Calculated properties

Q: What does r2SCAN + SOC give for holes in HfTe5 in Cmcm (remark: The undoped crystal's own electrons and holes change the coefficient by 10 μV/K or more up to 10¹⁹ per cm³ at 300 K, up to 10²⁰ at 600 K and up to 10²⁰ at 900 K, and the second set's often at heavier doping and lower temperature too. Those values, of which some even have their sign reversed, hang on the overlap, and on giving electrons and holes the same relaxation time. r2SCAN can close a real gap. HSE06 gives these bands a gap of 0.06 eV)?
A: The Seebeck coefficient at 300 K (doping 1e+20 per cm³) is 73 μV/K.

Task: estimate the r2SCAN+rVV10 result for Pd2FeSe6 in C2/m.
Answer: mean Bader charge (Fe) 0.90 e, mean Bader charge (Pd) 0.31 e and mean Bader charge (Se) -0.25 e

Task: estimate the r2SCAN meta-GGA result for Au2AgPtBa6 in R3.
Answer: field gradient Vzz (Pt) -0.58 ×10²¹ V/m² and field gradient's asymmetry (Pt) 0.00

Q: What does r2SCAN+rVV10 give for rhombohedral bismuth triiodide?
A: The rms displacement along one axis at 298 K (Bi) is 0.147 Å and the rms displacement along one axis at 298 K (I) is 0.165 Å.